Simulation summary

(101) surface of α-cristobalite SiO2 with 4.9 Q³ silanols/nm², band of the rock of CH3 bonded to Hf (the higher in wavenumber of 2 such; one mode per cell) at the reacting site after the step O-H* + HfCp2Me2 → O-Hf(C5H5)2Me* + CH4, 1.6 nm² cell by r2SCAN+rVV10 (remark: such values missed their lab check in r2SCAN+rVV10; the product may have lower forms) → harmonic wavenumber 747 cm-1, harmonic wavenumber with D in place of H 542 cm-1
Zr (P63/mmc), N interstitial at a prismatic ⟨a⟩ edge dislocation, Burgers vector 1/3⟨11-20⟩, line along [0001], glide plane (1-100), one defect per 10.2 Å of line by r2SCAN on PBEsol geometries (remark: this method missed its lab check in other metals) → binding energy to the dislocation (positive if they attract) 0.11 eV